Calculated properties

tetragonal MnFeNi₄Ga₂ in P4/mmm by DFT-LDA → electronic density of states near the Fermi level (within about 0.4 eV) 0.702 states/eV per atom, spin polarization around the Fermi energy -42.52 %, maximum atom-resolved spin moment 3.395 μ_B
Y2TaNbO8 in P2/c, 2 + 2 superlattice by WC (remark: doubtful: it includes the strain energy of another functional's geometry) → E_f -3.29 eV atom⁻¹